Simulation summary

r2SCAN+rVV10 predicts that the reaction O-HfCl3* + N2H4 → O-HfCl2(NHNH2)* + HCl (co-reactant's ligand exchange; following O-H* + HfCl4 → O-HfCl3* + HCl; the grafted Hf is bonded to one O and one OH of the surface) on α-cristobalite SiO2(101) terminated by 4.9 non-geminal single silanol groups per nm² (surface cell area 1.63 nm²) (remark: the saddle may be that of another motion) has a q_Bader of the reacting O atom at the TS of -1.47 e, a q_Bader of the reacting Hf atom at the TS of 2.50 e, a q_Bader of the reacting Cl atom at the TS of -0.47 e and a q_Bader of the reacting N atom at the TS of -0.93 e.
PW6B95-D3(BJ)//ωB97X-D3(BJ) gives the product complex of the gas-phase silylation RhCl3 + Si2H6 → Rh(SiH3)Cl2 + SiH3Cl (singlet) (remark: not checked against measurements; a ground state's spin is unsure) a H_rel (298 K, separated reactants as zero) of -291.2 kJ/mol.